DFT results

## hydroxylated (101) face of α-cristobalite SiO2 with 4.9 OH nm⁻² present as single silanols, band of the symmetric C-H stretch of CH3 bonded to Si (2 modes per cell) at the reacting site after the step O-H* + SiMe3(NC4H8) → O-SiMe2(NC4H8)* + CH4, computational cell 1.6 nm² in area
rev-vdW-DF2 results
remark: the product may have lower forms
mean bond length ⟨r⟩ of the stretching bonds: 1.103 angstrom

## Ni(Me-amd)2 adsorbed on Al/Ni-terminated NiAl(110) precovered with 2.4 Me-amd per nm², 1.64 nm² cell, Me-amd: N,N'-dimethylacetamidinate
optB88-vdW//rev-vdW-DF2 results
remark: the same calculation in rev-vdW-DF2 missed its lab check on clean surfaces; an adsorbed state may be short-lived; it binds differently on the clean surface
change in adsorption energy relative to the clean surface (positive = weaker binding): 1.64 eV

## the product complex of the gas-phase protolysis Hf(CH3O)4 + HBr → Hf(CH3O)3Br + CH3OH, singlet
ωB97M-V//ωB97X-D3(BJ) results
remark: not checked against measurements
H_rel (298 K, separated reactants as zero): -99.4 kJ/mol

## bare monoclinic HfO2(-111), surface Hf atom (bonded to 6 O, and to O of the adsorbate; 1.4 Å below the adsorbate-free surface's top heavy atom; one of 3 alike) beside intact adsorbed dicobalt hexacarbonyl tert-butylacetylene, coverage 0.76 per nm²
PBEsol ΔSCF on r²SCAN+rVV10 geometries results
remark: its lab check passed, but had no case like this; at best metastable, as a reacted form is lower; less sure, as electrons probably drifted into a level that the hole pulls down; less sure for a transition metal in a compound
Hf 4f7/2 CLS relative to the substrate component: 0.09 eV

## SiH3CH3_ad → CH3_ad + SiH3_ad on Ta-precovered TaSi2(10-12) (Si-term., 17.7 Ta_ad/nm²), slab area 1.53 × 10⁻¹⁴ cm² per cell
r²SCAN+rVV10//rev-vdW-DF2 results
remark: the same calculation in rev-vdW-DF2 missed its lab check on clean surfaces' barriers; the layer has a lower arrangement that the search missed; the barrier may be too high, as the path starts above the reactants' lowest state
energy of the activated complex relative to the reactant in the gas phase: -2.43 eV

## clean Si(001)-2×1 at an in-plane strain of +1.5%, reaction Pb (adatom) + Si (top layer) → Pb (top layer) + Si (adatom) (an adatom's exchange into the top layer), slab model with a 2.44 nm² lateral cell
RPBE//r²SCAN+rVV10 results
remark: not checked against measurements; a bare dimer is flat rather than buckled in some state; a structure isn't fully relaxed; its electronic state is in doubt; on this stretched face a flat dimer may be lower
energy barrier: 1.78 eV
reverse reaction barrier: 1.20 eV

## hexagonal aluminum nitride (AlN) (space group P6_3mc, hexagonal), Cr_Al at an a-type edge threading dislocation, Burgers vector 1/3⟨11-20⟩, line along [0001], glide plane (1-100), core structure: 4 ring, one defect per 10.0 Å of line
r2SCAN meta-GGA results
remark: this method missed its lab check in Si; the clean core has a lower form, which was corrected for
dislocation binding energy for a Fermi level 0.56 eV above the valence band maximum, positive if attractive: 0.77 eV
dislocation binding energy for a Fermi level 3.09 eV above the valence band maximum, positive if attractive: 2.38 eV

## reaction Hf(NH2)Cp2* → HfCp2* + NH2* on Hf/N-terminated HfN(100)
rev-vdW-DF2 results
remark: this method missed its lab check
ETS − EIS, with the adsorbed reactant as initial state: 1.14 eV

## adsorbate-free W(110), surface W atom (bonded to H and 10 W; level with the adsorbate-free surface's top heavy atom; one of 3 alike) beside the adsorbed product of the step Me* → CH2* + H* (earlier: Me is adsorbed alone), at a coverage of 0.88/nm²
RPBE ΔSCF on r²SCAN+rVV10 geometries results
remark: its lab check passed, but had no case like this; the product may have lower forms
BE(W 4f7/2) relative to the Fermi edge with single-line experimental calibration: 31.23 eV
W 4f7/2 CLS relative to the substrate component: -0.16 eV

## Gd,F-codoped polar orthorhombic Hf0.5Zr0.5O2 (Pca2₁) with Gd on 12.5% of cation sites and F on 6.25% of anion sites, 0 GPa, Hf14Zr14Gd4O60F4 quasirandom supercell, single configuration
DFT-LDA results
remark: not checked against measurements
lattice parameter a: 5.233 angstrom
unit-cell edge b: 5.046 angstrom
c-axis length: 5.078 angstrom

## H at an interstitial site in amorphous In-Sn-Zn oxide (In:Sn:Zn = 3:1:2 at. ratio)
HISS results
remark: a learned potential made the glass; not checked against measurements
σ[ε(+1/-1)] over sites (q = -1: hydride only): 0.22 eV

## diamond cubic silicon, Mn substitutional, neutral defect with 3 unpaired electrons
r²SCAN + T-matrix results
remark: not checked against measurements; leaves out scattering by the defect's spin or reorientation; rough, as its electronic state depends on the k-points; sensitive to a small gap between the defect's levels
lowest phonon scattering resonance frequency (sharp or broad) from phase-shift analysis: 1.6 THz